First-principles data

Q: What does r²SCAN give for substitutional Cl on the O site in amorphous In-Ga-O (In:Ga = 3:1) (remark: a learned potential made the glass; not checked against measurements; some sites trap no further electrons; some of its traps are shallow in r2SCAN, and may ionise in a larger cell)?
A: The σ[ε(+1/-1)], site-to-site is 0.46 eV.

Q: What does HISS give for interstitial hydrogen in amorphous indium tin oxide (In:Sn = 5:1) (remark: a learned potential made the glass; not checked against measurements; some of its traps are shallow in r2SCAN, and may ionise in a larger cell)?
A: The σ[ε(+1/-1)], site-to-site is 0.31 eV and the site-to-site variation (standard deviation) of the +1/-1 level, after any energetically favourable hop at each charge is 0.32 eV.

Task: estimate the HSE06 (relaxed in HSE06) result for an H at an O vacancy site in amorphous In Sn oxide with In and Sn in the atomic ratio 9:1 (remark: a learned potential made the glass; not checked against measurements; the RPA puts such levels lower in energy; some of its traps are shallow in r2SCAN, and may ionise in a larger cell; leaves out sites that trap nothing; at some sites another trap is over 1 eV lower).
Answer: σ[ε(+1/-1)], site-to-site 0.46 eV and site-to-site variation (standard deviation) of the +1/-1 level, after any energetically favourable hop at each charge 0.52 eV

Task: estimate the r²SCAN result for Cl on O's site in amorphous Ga-Zn oxide (Ga:Zn = 1:2) (remark: a learned potential made the glass; not checked against measurements; some of its traps are shallow in r2SCAN, and may ionise in a larger cell).
Answer: σ[ε(+1/-1)], site-to-site 0.23 eV